bare Cu(111), inhibitor layer of pentanenitrile (bound by BuCN → C5H8N* + ½ H2), 1.48 nm² cell; optB88-vdW//r²SCAN+rVV10 (remark: r2SCAN+rVV10 missed its lab check on layers' densities and losses; the full layer is unfavourable at 200 °C and 100 Pa; this layer may not form); stepwise reaction energy per added molecule for a coverage increase from 5.4 to 6.1 molecules/nm²: 0.27 eV; stepwise reaction energy per added molecule for a coverage increase from 6.1 to 6.7 molecules/nm²: 0.85 eV
(-111) face of bare monoclinic HfO2, ordered monolayer of the carboxylic acid C9H18O2 (R-COOH → RCOO* + H*, R = octyl, H* on a surface anion); r²SCAN+rVV10 on rev-vdW-DF2 geometries (remark: not checked against measurements; a small difference, which magnifies errors); grafting energy per additional molecule between grafting densities of 2.29 and 4.58 nm⁻² (negative = favourable): -2.2 eV